r2SCAN gives Mg4N2HF (Imma) (remark: doubtful: the cell and its end members may not have kept one structure) a formation energy referenced to the Fd-3m phases of Mg2NF and Mg2NH of 3.450 meV/atom.